Computed values

r2SCAN predicts that HfN$_{6}$Nb$_{5}$ in C2/m has an energy of formation of -1.4 eV per atom. PBE gives As$_{6}$Hf$_{4}$Ni$_{3}$Sb$_{2}$ in P$\bar{4}$m2 a largest spin moment on one atom of 0.000 μB. LAK gives Mg2LaCo9 in R-3m (remark: doubtful) a net moment of 1.2 μB per atom. PET-MAD-S 1.6 (machine-learned potential) gives Al$_{2}$PSb in R3m (biaxially strained by -0.8% in the (0001) plane) (remark: without LO-TO splitting) a top optical phonon of 412 cm⁻¹. optB88-vdW gives Cd$_{6}$S$_{5}$Se in P3m1 (biaxially strained by +0.8% in the (10$\bar{1}$0) plane) a volume of 27 Å³ per atom. r²SCAN+rVV10 predicts that MgO$_{3}$Zn$_{2}$ in P2/m (remark: doubtful: it includes the strain energy of another functional's geometry) has an energy of formation of -2.1 eV per atom. PBE predicts that Co$_{3}$Fe$_{4}$MnPt$_{2}$ in Pm has a density of 11.08 g/cm³, a mean distance to the nearest neighbour of 2.475 Å, a lattice constant a of 6.489 Å, a lattice constant b of 2.800 Å, a lattice constant c of 7.017 Å and a β of the conventional cell of 96.48 °. PBE predicts that molybdic oxide (MoO$_{3}$) in Ama2 (using the CrO$_{3}$ cell parameters) (remark: doubtful) has a mean electron mass of 5.52 electron masses. TPSS gives PtNi3Si4 in Pm a density of states within about 0.4 eV of the Fermi level of 0.269 states/eV per atom. SevenNet-0 (machine-learned potential) predicts that MgCuO2 in P3m1 has a bulk modulus of 109 GPa. PBE predicts that TiGe2 in I4/mmm has a density of states within about 0.2 eV of the Fermi level of 0.918 states/eV per atom, a mean Fermi velocity of 4.232 10⁵ m/s and an energy relative to the Fddd structure of 165.4 meV/atom. r2SCAN predicts that GeSi7C8 in R3m (-0.8% biaxial strain in the (0001) plane) has a volume of 10 Å³ per atom. PBE predicts that Li$_{2}$Ni$_{3}$Pd$_{3}$ in Pbam has a largest spin moment on one atom of 0.640 μB. PBEsol gives cubic trisodium bismuthide (remark: without LO-TO splitting) a top optical phonon of 152 cm⁻¹. PBE predicts that P$_{2}$S$_{3}$Ti$_{3}$ in P$\bar{6}$2m (biaxially strained by -1.5% in the (0001) plane) has a volume of 17 Å³ per atom. SevenNet-0 (machine-learned potential) predicts that Al$_{3}$GaN$_{6}$Sc$_{2}$ in P4mm (remark: without LO-TO splitting) has a top optical phonon of 807 cm⁻¹. revPBE gives LiO$_{2}$V in R$\bar{3}$m (uniaxial strain ∥ [0001]: -3%) a density of states within about 0.2 eV of the Fermi level of 0.519 states/eV per atom and a mean Fermi velocity of 2.823 10⁵ m/s. SevenNet-0 (machine-learned potential) predicts that Heusler Co$_{2}$SnTi in Fm$\bar{3}$m has a longitudinal speed of sound in a polycrystal of 4.686 km/s, a transverse speed of sound in a polycrystal of 1.339 km/s and an elastic Debye temperature of 188.1 K. WC gives Cd$_{2}$Rh in P4/mmm (biaxially strained by -0.8% in the (001) plane) a density of states within about 0.2 eV of the Fermi level of 0.338 states/eV per atom, a mean Fermi velocity of 7.776 10⁵ m/s, an energy relative to the unstrained cell of 1.133 meV/atom and a mean in-plane stress, positive in tension of -1.123 GPa. PBEsol gives GdCo5 in P6/mmm a density of states within about 0.2 eV of the Fermi level of 1.633 states/eV per atom, a spin polarisation near the Fermi level of -74.73 % and a largest spin moment on one atom of 6.649 μB. PBE+D3(BJ) gives Mo$_{2}$Te$_{8}$VW in Pm ((001)-plane biaxial strain: +2.4%, cell clamped out of plane) a density of states within about 0.4 eV of the Fermi level of 0.401 states/eV per atom, an energy relative to the unstrained cell of 14.85 meV/atom and a mean in-plane stress, positive in tension of 3.971 GPa. PBEsol gives scandium(III) oxide (Sc$_{2}$O$_{3}$) in R$\bar{3}$c an energy of formation of -3.6 eV per atom. In the lab, Sc2O3 (Ia-3) shows a formation enthalpy of -1906.7 kJ/mol (298 K). PBE predicts that AlCu$_{2}$O$_{4}$Sc in C2/m has a mean electron mass of 0.69 electron masses. PBE predicts that CuIr in P$\bar{6}$m2 ((0001)-plane biaxial strain: +2.25%, cell clamped out of plane) (remark: without LO-TO splitting) has a top optical phonon of 221 cm⁻¹. rSCAN gives MnS in P63/mmc (at 2 GPa) (remark: doubtful) a mean Fermi velocity of 3.622 10⁵ m/s. PBE gives manganese metal (Mn) in I4/mmm a density of 7.942 g/cm³, a mean distance to the nearest neighbour of 2.511 Å, a lattice constant a of 2.580 Å, a lattice constant c of 3.452 Å and a mean distance from the Mn site to its 12 nearest neighbours of 2.534 Å. When Mn (body-centered tetragonal, I4/mmm) is measured, a = 3.023, c = 2.92 Å (film, pseudomorphic on V(001), up to 15 A thick). When Mn (α, body-centered cubic, I-43m) is measured, the density is 7.44 g/cm³. PBEsol predicts that InO$_{3}$Sc in P6$_{3}$/mmc ((0001)-plane biaxial strain: +1%, cell clamped out of plane) has a mean distance to the nearest neighbour of 2.092 Å, a shortest distance from In to its first shell of neighbours of 2.241 Å and a longest distance from In to its first shell of neighbours of 2.241 Å. PBE+D3(BJ) predicts that GaInS$_{2}$ in P6$_{3}$mc has a mean electron mass of 0.16 electron masses. rSCAN predicts that S$_{8}$TiVW$_{2}$ in Pmm2 has a density of states within about 0.4 eV of the Fermi level of 0.428 states/eV per atom. PBEsol predicts that AlAs$_{2}$Ga in Pmn2$_{1}$ has a shear modulus (Hill average) of 39.35 GPa and a Young's modulus (Hill average) of 99.77 GPa. PBE predicts that PtSe$_{4}$Sn in P$\bar{3}$m1 (using the SnPtS$_{4}$ cell parameters) has a theoretical band gap of 0.0 eV. SevenNet-0 (machine-learned potential) predicts that O$_{4}$PtRh in Cmmm has a lowest optical phonon at the zone centre (negative if imaginary) of 90.86 cm⁻¹.